DFT results

r²SCAN+rVV10 run on C16H8O8Th [C2/c, #15] finished: m* of holes at 2° from the c-axis = 1.3 m_e, b-axis hole effective mass = 22 m_e, hole eff. mass (2° from bc-plane normal) = 25 m_e
r2SCAN run on Ca8 Rh1 Sn2 [C2/m, #12] (remark: metallic, and in good metals electrons carry most of the heat) finished: Pugh's ratio B/G = 1.68, vl = 4.14 km/s, vt = 2.38 km/s, average speed of sound = 2.65 km/s, Debye temperature = 252 K, minimal lattice thermal conductivity (k_min) = 0.51 W/mK
r²SCAN+rVV10 run on C24H18N4 [P-1] finished: mean Bader charge on carbon atoms = 0.12 e, mean Bader charge on hydrogen atoms = 0.07 e, mean Bader charge on nitrogen atoms = -1.05 e
r²SCAN+U shifted to the HSE06 gap run on Fe1 O5 V2 [Cmcm, #63] finished: refractive index n along [100] at λ = 589 nm = 2.39, RI at 589 nm (along b) = 0.11, nc(589 nm) = 1.98
r²SCAN+rVV10 run on ThHTeI [R3m] finished: I NQCC (absolute value) = 97.3 MHz, highest ν_NQR(I) = 29.2 MHz
HSE06 run on Cu1 K1 La2 S4 [Cmcm, #63] finished: theoretical smallest valence-to-conduction band separation at the same k-point = 2.05 eV, theoretical band gap including spin-orbit coupling = 1.99 eV
r2SCAN run on La2Pd6SiB [R-3m] finished: La 5d projected DOS at the Fermi level (states/eV per La atom) = 0.78, La 4f projected DOS at the Fermi level (states/eV per La atom) = 0.090, Pd 4d projected DOS at the Fermi level (states/eV per Pd atom) = 0.41, Si 3p projected DOS at the Fermi level (states/eV per Si atom) = 1.44, B 2p projected DOS at the Fermi level (states/eV per B atom) = 0.42
r2SCAN run on Pd9 Sc2 Sr1 [R-3m, #166] finished: electronic DOS at the Fermi energy = 0.76 per eV per atom
r2SCAN run on Ca1 Gd2 O4 [Pnma, #62] finished: ΔE to next VB (same spin) = 0.00 eV
r2SCAN run on Au2 In3 Y1 [Pmc2_1, #26] finished: Y 4d projected DOS at the Fermi level (states/eV per Y atom) = 0.65, Au 5d projected DOS at the Fermi level (states/eV per Au atom) = 0.067, In 5s projected DOS at the Fermi level (states/eV per In atom) = 0.075, In 5p projected DOS at the Fermi level (states/eV per In atom) = 0.29
r²SCAN+U shifted to the HSE06 gap run on Fe1 O8 P2 Yb1 [C2/m, #12] finished: refractive index extrapolated to infinite wavelength = 1.73, high-frequency dielectric constant ε∞ = 3.00, refractive index at 589 nm = 1.76, birefringence in the long-wavelength limit = 0.078, birefringence Δn at 589 nm = 0.089, νd = 36
r²SCAN+U shifted to the HSE06 gap run on V4O7F5 [P1] finished: absorption threshold for vertical transitions at α = 1 μm⁻¹ = 3.00 eV, theoretical absorption edge offset above Eg = 0.18 eV, absorption threshold for vertical transitions at α = 10 μm⁻¹ = 3.12 eV, linear absorption coefficient (direct transitions, 589 nm) = 0.00 per μm, ideal PCE at 0.5 μm absorber thickness (direct transitions only) = 4.6 %
r2SCAN run on A-type diamericium trioxide finished: shortest Am–O bond length = 2.30 Å
r2SCAN run on Fe2Co2Al [R-3m] finished: average Bader volume per Fe atom = 11.9 Å3, average Bader volume per Co atom = 14.1 Å3, average Bader volume per Al atom = 6.1 Å3
r²SCAN+rVV10 run on Hg1 I4 In2 Sn1 [C2/m, #12] finished: energy separation ΔE to the next valence band = 0.79 eV
HSE06 run on Cr2 Lu1 O8 Y1 [F222, #22] finished: maximum absolute local magnetic moment on Cr (atomic-sphere integration) = 0.79 μB